Crystal & Symmetry & Case & Theory & Result \\
\hline
Ba3SrF8 & I4/mmm & (112) surface, ending in F over 3 F, from the bulk band edges & DFT-HSE06 & EA 0.25 eV \\
rhombohedral Ga$_{7}$Te$_{10}$(01-12) surface & R32, no. 155 & 2 Te termination above 2 Ga, from the bulk band edges & r2SCAN+rVV10 & EA 4.14 eV \\
monoclinic La$_{6}$Ir$_{2}$TeSe$_{3}$(11-2) surface & C2/m, no. 12 & La$_{6}$Ir$_{2}$TeSe$_{3}$ termination above La$_{6}$Ir$_{2}$TeSe$_{3}$ & r2SCAN+rVV10 & work function φ 2.96 eV \\
AlAs & - & Au migration by the interstitial mechanism, zinc-blende, charge +1 & RPA+ on HSE06's orbitals & 3D migration barrier 0.22 eV \\